Calculated properties

[r2SCAN] orthorhombic Fe6CoPtNi4 (Amm2): net magnetization = 1.88 μB per atom
[r2SCAN] cubic ReNiSn (F-43m): net magnetization = 0.97 μB per atom
[r2SCAN] monoclinic Co4PdCu (Cm): net magnetization = 1.30 μB per atom
[PBEsol] Cs2Li2RhO4 (Immm), +1% biaxial strain in the (001) plane: net magnetization = 0.11 μB per atom